Calculated properties

formula; symmetry; system; theory; remark; vacancy-induced change in total magnetic moment [μ_B]
rock salt BaTe; -; neutral Te vacancy (V_{Te}); r2SCAN+rVV10; -; 0.98
orthorhombic molybdenum gallium boride (Mo3GaB3); Cmcm, no. 63; neutral Ga vacancy (V_{Ga}); r2SCAN; -; 0.00
rhombohedral Sr3Ca4Cd4Sb4Te5; R-3m, no. 166; neutral Te vacancy (V_{Te}); r2SCAN+rVV10; -; 0.00
CaTeO4; P2/c; neutral O vacancy; r2SCAN; -; 0.00
hexagonal GaS; -; neutral Ga vacancy (V_{Ga}); r2SCAN+rVV10; -; 0.00
orthorhombic BaSrNdAlSe5; Fmmm, no. 69; neutral Se vacancy (V_{Se}); r2SCAN; 4f moments left out; 0.00
rhombohedral lanthanum molybdenum nitride (LaMoN3); R3c, no. 161; neutral N vacancy (V_{N}); r2SCAN; -; 0.98
cubic Ac3SbTe3; P213, no. 198; neutral Te vacancy (V_{Te}); r2SCAN+rVV10; -; 0.00
hexagonal rubidium calcium gold arsenide (RbCaAu2As2); P63/mmc, no. 194; neutral Ca vacancy (V_{Ca}); r2SCAN; -; 0.00
tetragonal magnesium mercury cadmium selenide (MgHg2CdSe4); I-42m, no. 121; neutral Se vacancy (V_{Se}); r2SCAN+rVV10; -; 0.00
TlScHf2S6; P-31m; neutral S vacancy; r2SCAN; -; 0.00
trigonal Rb2AgPbBiTe4; P3m1, no. 156; neutral Ag vacancy (V_{Ag}); r2SCAN+rVV10; -; 0.00
monoclinic Ca14Ti13H2O39; Pm, no. 6; neutral Ti vacancy (V_{Ti}); r2SCAN+U; -; 0.00
triclinic lanthanum iron germanide (LaFeGe2); P-1, no. 2; neutral Fe vacancy (V_{Fe}); r2SCAN; -; 2.59
orthorhombic lutetium aluminum carbide (Lu3AlC3); Pnma, no. 62; neutral Al vacancy (V_{Al}); r2SCAN; -; 0.00
hexagonal Ba2AgAsSe; P63/mmc, no. 194; neutral Se vacancy (V_{Se}); r2SCAN+rVV10; -; 0.77